[r2SCAN+U] NiAlCrO₄ [Imma]: bulk modulus = 197 GPa
[r²SCAN] gamma-LiAlO₂: bulk modulus = 101 GPa
[r²SCAN] KBa7Bi4Sc4O24 [P-43m]: bulk modulus = 135 GPa
[r2SCAN+rVV10] Na₃SbO₄ [P2/c]: bulk modulus = 82 GPa
[DFT-LDA] O3-NaTiO₂: bulk modulus = 150 GPa
[r2SCAN+rVV10] LiLa₃SiS₇ [P6₃]: bulk modulus = 68 GPa
[r²SCAN] CdMnHf2O7 [Cmcm]: bulk modulus = 209 GPa
[r2SCAN+rVV10] ordered Ga₀.₅Al₁.₅Te₃ [P2₁]: bulk modulus = 19 GPa